Computed values

Compound	Space group	Functional	Remark	Compression modulus [GPa]
barium aluminum fluoride (BaAlF$_{6}$)	Fm$\bar{3}$m	LDA	-	53
ZrTiPd intermetallic	P4/nmm	EAM (force field)	doubtful: it relaxed to a cell whose proportions differ from the given one's by over 8%	132
Pt$_{8}$Ag intermetallic	I4/mmm	PBEsol	-	266
In$_{6}$P$_{3}$SbAs$_{2}$	Cm	MACE-MPA-0 (machine-learned potential)	-	55
V8NiPd	Cmmm	PET-OMat-S (machine-learned potential)	-	178
ZrHf$_{2}$S$_{4}$Te$_{2}$	P3m1	rVV10	-	34
titanium iron boride (TiFeB$_{2}$)	Amm2	SevenNet-l3i5 (machine-learned potential)	-	215
Sr$_{2}$PtZn intermetallic	P4/mmm	PET-OMAD-S (machine-learned potential)	-	41